Within vdW-DF2, a gallium dopant on a palladium site (Ga_Pd) (site 2 of 2) in intermetallic Pd₂Al (Pnma) (site fraction 1/16) is found to have an electronic density of states near the Fermi level (within about 0.4 eV) of 0.274 states/eV per atom. A neutral Sb-on-Ti antisite in Sc2Ti2BiSb (I4mm) (30-atom cell) was studied in HSE12s, where its electronic density of states near the Fermi level (within about 0.4 eV) equals 0.745 states/eV per atom. A (1 1 0) slab of yttrium silver tin telluride YAgSnTe₃ (P2₁/m) (7.6 Å thick film) was studied in r2SCAN+SOC (remark: doubtful: it includes the strain energy of another functional's geometry), where its surface energy γ equals 0.30 J/m^2. Within optB88-vdW, a tungsten dopant on a chromium site (W_Cr) in intermetallic MoCr₄Pt (F-43m) (site fraction 1/16) is found to have an electronic density of states near the Fermi level (within about 0.4 eV) of 0.960 states/eV per atom. Sr₄Sb₂O (I4mm) was studied in MACE-MPA-0 (machine-learned potential) (remark: doubtful), where its formation enthalpy equals -1.62 eV atom⁻¹. Neutral carbon in an interstitial position (Cᵢ) in niobium indium antimonide Nb₁₂InSb₃ (Pmmm) (32 atoms per supercell, pure elements as reference) was studied in HSE06 (remark: doubtful: it includes the strain energy of another functional's geometry), where its E_f equals 1.38 eV. A (1 0 0) slab of zirconium platinum silicide Zr₂PtSi₂ (P4/mbm) (12.7 Å thick film) was studied in HSE06, where its electronic density of states near the Fermi level (within about 0.2 eV) equals 0.342 states/eV per atom. Within LDA, a neutral native mercury interstitial (Hgᵢ) in mercury selenide HgSe (Pnma) (32-atom cell, Hg-rich growth conditions) (remark: doubtful: it includes the strain energy of another functional's geometry) is found to have an E_f of 0.82 eV. Within rigid-ion Morse (force field), TiSi₃O₈ (P3m1) is found to have a cell volume per atom of 18.5 Å^3/atom. Within GGA-PBEsol, a neutral As-on-Al antisite (site 2 of 2) in InAl2BAs4 (R3m) (32-atom cell, from the pure elements) (remark: doubtful) is found to have an E_f of 2.12 eV. SrIn2Ge2O8 (P-3) was studied in MACE-MPA-0 (machine-learned potential), where its formation enthalpy equals -1.99 eV atom⁻¹. the intermetallic CaYRhGa(0 1 0) surface (Amm2) (6.0 Å thick film) was studied in r²SCAN, where its work function φ equals 3.44 eV. the intermetallic FeZn₂(0 0 1) surface (I4₁/amd) (16.3 Å thick film) was studied in GGA-PBEsol, where its nearest-neighbor distance averaged over all atoms equals 2.546 Å, its film thickness (nucleus to nucleus) equals 14.92 Å and its shortest nearest-neighbor distance equals 2.487 Å. A manganese dopant on a magnesium site (Mn_Mg) (site 1 of 2) in Mg₂SiO₄ (P-3m1) (site fraction 1/12) was studied in AM05+U, where its total spin magnetic moment of the cell equals 5 μ_B and its maximum atom-resolved spin moment equals 4.681 μ_B. Within TM, a neutral H interstitial in MgCd3Zn2O6 (Cm) (24-atom cell) is found to have a calculated electronic gap between occupied and empty levels of 0.000 eV. A neutral native bromine interstitial (Brᵢ) in sodium cadmium tin bromide Na₂CdSnBr₆ (R3) (30 atoms per supercell, pure elements as reference) was studied in LAK (remark: doubtful: it includes the strain energy of another functional's geometry), where its E_f equals 0.37 eV.